## rhombohedral CuK3S2 [R-3c, no. 167]
r2SCAN+rVV10 results
rms displacement along one axis at 0 K (K): 0.067 Å
rms displacement along one axis at 0 K (Cu): 0.054 Å
rms displacement along one axis at 0 K (S): 0.063 Å

## monoclinic InSr2F7 [P21/c, no. 14]
r2SCAN results
rms displacement along one axis at 0 K (Sr): 0.040 Å
rms displacement along one axis at 0 K (In): 0.034 Å
rms displacement along one axis at 0 K (F): 0.064 Å

## tetragonal In2Rh4MgY [P4/mmm, no. 123]
r2SCAN results
rms displacement along one axis at 0 K (Y): 0.035 Å
rms displacement along one axis at 0 K (Mg): 0.054 Å
rms displacement along one axis at 0 K (Rh): 0.036 Å
rms displacement along one axis at 0 K (In): 0.034 Å

## PtSe2O5 [C2/c]
r2SCAN+rVV10 results
rms displacement along one axis at 0 K (Pt): 0.033 Å
rms displacement along one axis at 0 K (Se): 0.039 Å
rms displacement along one axis at 0 K (O): 0.060 Å

## tetragonal Al4CON2 [I-42m, no. 121]
r2SCAN results
rms displacement along one axis at 0 K (Al): 0.043 Å
rms displacement along one axis at 0 K (C): 0.050 Å
rms displacement along one axis at 0 K (O): 0.051 Å
rms displacement along one axis at 0 K (N): 0.048 Å

## triclinic CuK6Si2O8 [P-1, no. 2]
r2SCAN results
rms displacement along one axis at 0 K (K): 0.061 Å
rms displacement along one axis at 0 K (Cu): 0.043 Å
rms displacement along one axis at 0 K (Si): 0.046 Å
rms displacement along one axis at 0 K (O): 0.064 Å

## K2PdBrCl3 [Amm2]
r2SCAN+rVV10 results
rms displacement along one axis at 0 K (K): 0.066 Å
rms displacement along one axis at 0 K (Pd): 0.045 Å
rms displacement along one axis at 0 K (Br): 0.053 Å
rms displacement along one axis at 0 K (Cl): 0.063 Å

## triclinic TiAlO3 [P1, no. 1]
r2SCAN+U results
rms displacement along one axis at 0 K (Al): 0.043 Å
rms displacement along one axis at 0 K (Ti): 0.038 Å
rms displacement along one axis at 0 K (O): 0.050 Å

## alpha-NbO2 [I41/a]
r2SCAN results
rms displacement along one axis at 0 K (Nb): 0.032 Å
rms displacement along one axis at 0 K (O): 0.056 Å

## cubic RhPS [P213, no. 198]
r2SCAN results
rms displacement along one axis at 0 K (Rh): 0.030 Å
rms displacement along one axis at 0 K (P): 0.041 Å
rms displacement along one axis at 0 K (S): 0.041 Å

## orthorhombic SnSr2S3F2 [Pnma, no. 62]
r2SCAN results
rms displacement along one axis at 0 K (Sr): 0.043 Å
rms displacement along one axis at 0 K (Sn): 0.039 Å
rms displacement along one axis at 0 K (S): 0.055 Å
rms displacement along one axis at 0 K (F): 0.064 Å

## rhombohedral CoCa4O6 [R-3c, no. 167]
r2SCAN+U results
rms displacement along one axis at 0 K (Ca): 0.046 Å
rms displacement along one axis at 0 K (Co): 0.034 Å
rms displacement along one axis at 0 K (O): 0.056 Å

## orthorhombic TaCu3Se2S2 [Cmm2, no. 35]
r2SCAN results
rms displacement along one axis at 0 K (Cu): 0.051 Å
rms displacement along one axis at 0 K (Ta): 0.030 Å
rms displacement along one axis at 0 K (Se): 0.042 Å
rms displacement along one axis at 0 K (S): 0.050 Å

## hexagonal MgBa3Sb2O9 [P63/mmc, no. 194]
r2SCAN results
rms displacement along one axis at 0 K (Ba): 0.037 Å
rms displacement along one axis at 0 K (Mg): 0.050 Å
rms displacement along one axis at 0 K (Sb): 0.029 Å
rms displacement along one axis at 0 K (O): 0.060 Å

## orthorhombic Cd4OS3 [Pmn21, no. 31]
r2SCAN results
rms displacement along one axis at 0 K (Cd): 0.046 Å
rms displacement along one axis at 0 K (O): 0.059 Å
rms displacement along one axis at 0 K (S): 0.054 Å

## Ba2CrSbO6 [Fm-3m]
r2SCAN+U results
rms displacement along one axis at 0 K (Ba): 0.033 Å
rms displacement along one axis at 0 K (Cr): 0.036 Å
rms displacement along one axis at 0 K (Sb): 0.027 Å
rms displacement along one axis at 0 K (O): 0.057 Å